Simulation summary

## Ti(CH3C(CH2)CH3)I3 adsorbed on Al-terminated γ-TiAl(110)
rev-vdW-DF2 results
remark: some starts fell apart, so it may be short-lived
longest Ti-I bond length within the adsorbate: 2.99 Å